CuMgO2 (I4_1/amd), 300 K by r²SCAN => lattice thermal conductivity κL of an individual 100 nm crystallite along the a axis 13 W m⁻¹ K⁻¹, lattice thermal conductivity along the b axis within a single 100 nm grain 13 W m⁻¹ K⁻¹, intragranular κ_lat along the c axis (grain size 100 nm) 3.5 W m⁻¹ K⁻¹
CaY2Te4 (P2/m), 600 K by r2SCAN+rVV10 => lattice thermal conductivity κL of an individual 100 nm crystallite along the a axis 1.5 W m⁻¹ K⁻¹, lattice thermal conductivity along the b axis within a single 100 nm grain 1.9 W m⁻¹ K⁻¹, intragranular κ_lat along the c axis (grain size 100 nm) 1.1 W m⁻¹ K⁻¹
MnZrSe3 (C2/m), 300 K by r²SCAN => lattice thermal conductivity κL of an individual 100 nm crystallite along the a axis 1.1 W m⁻¹ K⁻¹, lattice thermal conductivity along the b axis within a single 100 nm grain 0.76 W m⁻¹ K⁻¹, intragranular κ_lat along the c axis (grain size 100 nm) 0.98 W m⁻¹ K⁻¹
Ca2GaAlO5 (Ima2), 600 K by r²SCAN => lattice thermal conductivity κL of an individual 100 nm crystallite along the a axis 2.7 W m⁻¹ K⁻¹, lattice thermal conductivity along the b axis within a single 100 nm grain 2.7 W m⁻¹ K⁻¹, intragranular κ_lat along the c axis (grain size 100 nm) 2.8 W m⁻¹ K⁻¹
Ca2Mn3O8 (C2/m), at 600 K by r2SCAN+U => lattice thermal conductivity κL of an individual 100 nm crystallite along the a axis 4.3 W m⁻¹ K⁻¹, lattice thermal conductivity along the b axis within a single 100 nm grain 6.5 W m⁻¹ K⁻¹, intragranular κ_lat along the c axis (grain size 100 nm) 7.0 W m⁻¹ K⁻¹
La4FeOS6 (Cm), at 600 K by r²SCAN => lattice thermal conductivity κL of an individual 100 nm crystallite along the a axis 0.48 W m⁻¹ K⁻¹, lattice thermal conductivity along the b axis within a single 100 nm grain 0.50 W m⁻¹ K⁻¹, intragranular κ_lat along the c axis (grain size 100 nm) 0.52 W m⁻¹ K⁻¹
alpha-cobalt pyrophosphate, 300 K by r2SCAN+U => lattice thermal conductivity κL of an individual 100 nm crystallite along the a axis 3.0 W m⁻¹ K⁻¹, lattice thermal conductivity along the b axis within a single 100 nm grain 2.6 W m⁻¹ K⁻¹, intragranular κ_lat along the c axis (grain size 100 nm) 2.8 W m⁻¹ K⁻¹
NiGa2Te4 (P1), 600 K by r2SCAN+rVV10 => lattice thermal conductivity κL of an individual 100 nm crystallite along the a axis 0.93 W m⁻¹ K⁻¹, lattice thermal conductivity along the b axis within a single 100 nm grain 0.96 W m⁻¹ K⁻¹, intragranular κ_lat along the c axis (grain size 100 nm) 1.1 W m⁻¹ K⁻¹
calcium ferrite (CaFe2O4) (Pnma), 600 K by r2SCAN+U => lattice thermal conductivity κL of an individual 100 nm crystallite along the a axis 2.7 W m⁻¹ K⁻¹, lattice thermal conductivity along the b axis within a single 100 nm grain 4.7 W m⁻¹ K⁻¹, intragranular κ_lat along the c axis (grain size 100 nm) 2.7 W m⁻¹ K⁻¹
ordered CdSiAs0.5P1.5 (C2), 300 K by r²SCAN => lattice thermal conductivity κL of an individual 100 nm crystallite along the a axis 3.2 W m⁻¹ K⁻¹, lattice thermal conductivity along the b axis within a single 100 nm grain 3.2 W m⁻¹ K⁻¹, intragranular κ_lat along the c axis (grain size 100 nm) 3.3 W m⁻¹ K⁻¹
Sr2Cu(PO4)2 (C2/m), 300 K by r²SCAN => lattice thermal conductivity κL of an individual 100 nm crystallite along the a axis 2.3 W m⁻¹ K⁻¹, lattice thermal conductivity along the b axis within a single 100 nm grain 2.9 W m⁻¹ K⁻¹, intragranular κ_lat along the c axis (grain size 100 nm) 2.0 W m⁻¹ K⁻¹
CoNb2S6 (P-1), 600 K by r2SCAN+rVV10 => lattice thermal conductivity κL of an individual 100 nm crystallite along the a axis 1.0 W m⁻¹ K⁻¹, lattice thermal conductivity along the b axis within a single 100 nm grain 7.1 W m⁻¹ K⁻¹, intragranular κ_lat along the c axis (grain size 100 nm) 3.2 W m⁻¹ K⁻¹
Ga4TiO8 (C2/m), at 300 K by r²SCAN => lattice thermal conductivity κL of an individual 100 nm crystallite along the a axis 3.5 W m⁻¹ K⁻¹, lattice thermal conductivity along the b axis within a single 100 nm grain 12 W m⁻¹ K⁻¹, intragranular κ_lat along the c axis (grain size 100 nm) 4.5 W m⁻¹ K⁻¹
ordered Cd0.5Zn0.5Te (Cm), 300 K by r2SCAN+rVV10 => lattice thermal conductivity κL of an individual 100 nm crystallite along the a axis 2.2 W m⁻¹ K⁻¹, lattice thermal conductivity along the b axis within a single 100 nm grain 2.7 W m⁻¹ K⁻¹, intragranular κ_lat along the c axis (grain size 100 nm) 2.2 W m⁻¹ K⁻¹
AgZnGaTe3 (Cm), 300 K by r2SCAN+rVV10 => lattice thermal conductivity κL of an individual 100 nm crystallite along the a axis 1.3 W m⁻¹ K⁻¹, lattice thermal conductivity along the b axis within a single 100 nm grain 2.3 W m⁻¹ K⁻¹, intragranular κ_lat along the c axis (grain size 100 nm) 1.3 W m⁻¹ K⁻¹
SnGe2Se3 (P3m1), 300 K by r2SCAN+rVV10 => lattice thermal conductivity κL of an individual 100 nm crystallite along the a axis 1.5 W m⁻¹ K⁻¹, lattice thermal conductivity along the b axis within a single 100 nm grain 1.5 W m⁻¹ K⁻¹, intragranular κ_lat along the c axis (grain size 100 nm) 0.91 W m⁻¹ K⁻¹
Mn2ZrGe4O12 (P4/nbm), 300 K by r2SCAN+U => lattice thermal conductivity κL of an individual 100 nm crystallite along the a axis 2.6 W m⁻¹ K⁻¹, lattice thermal conductivity along the b axis within a single 100 nm grain 2.6 W m⁻¹ K⁻¹, intragranular κ_lat along the c axis (grain size 100 nm) 3.4 W m⁻¹ K⁻¹
Lu7YO12 (I2_12_12_1), 600 K by r²SCAN => lattice thermal conductivity κL of an individual 100 nm crystallite along the a axis 3.4 W m⁻¹ K⁻¹, lattice thermal conductivity along the b axis within a single 100 nm grain 3.5 W m⁻¹ K⁻¹, intragranular κ_lat along the c axis (grain size 100 nm) 3.5 W m⁻¹ K⁻¹
BaSb2S4 (P2_1/c), 300 K by r2SCAN+rVV10 => lattice thermal conductivity κL of an individual 100 nm crystallite along the a axis 0.70 W m⁻¹ K⁻¹, lattice thermal conductivity along the b axis within a single 100 nm grain 0.58 W m⁻¹ K⁻¹, intragranular κ_lat along the c axis (grain size 100 nm) 0.49 W m⁻¹ K⁻¹
Er3BeCrS7 (P6_3), 300 K by r²SCAN => lattice thermal conductivity κL of an individual 100 nm crystallite along the a axis 0.90 W m⁻¹ K⁻¹, lattice thermal conductivity along the b axis within a single 100 nm grain 0.90 W m⁻¹ K⁻¹, intragranular κ_lat along the c axis (grain size 100 nm) 2.0 W m⁻¹ K⁻¹
Ca4SbPO (I4mm), 300 K by r²SCAN => lattice thermal conductivity κL of an individual 100 nm crystallite along the a axis 2.2 W m⁻¹ K⁻¹, lattice thermal conductivity along the b axis within a single 100 nm grain 2.2 W m⁻¹ K⁻¹, intragranular κ_lat along the c axis (grain size 100 nm) 1.5 W m⁻¹ K⁻¹
Ba4In2Te2S5 (P4/mbm), 600 K by r2SCAN+rVV10 => lattice thermal conductivity κL of an individual 100 nm crystallite along the a axis 0.62 W m⁻¹ K⁻¹, lattice thermal conductivity along the b axis within a single 100 nm grain 0.62 W m⁻¹ K⁻¹, intragranular κ_lat along the c axis (grain size 100 nm) 0.69 W m⁻¹ K⁻¹
nickel orthotellurate (Ni3TeO6) (R3), 600 K by r2SCAN+U => lattice thermal conductivity κL of an individual 100 nm crystallite along the a axis 4.2 W m⁻¹ K⁻¹, lattice thermal conductivity along the b axis within a single 100 nm grain 4.2 W m⁻¹ K⁻¹, intragranular κ_lat along the c axis (grain size 100 nm) 4.1 W m⁻¹ K⁻¹
In6TeO12 (R-3), at 300 K by r²SCAN => lattice thermal conductivity κL of an individual 100 nm crystallite along the a axis 2.8 W m⁻¹ K⁻¹, lattice thermal conductivity along the b axis within a single 100 nm grain 2.8 W m⁻¹ K⁻¹, intragranular κ_lat along the c axis (grain size 100 nm) 3.8 W m⁻¹ K⁻¹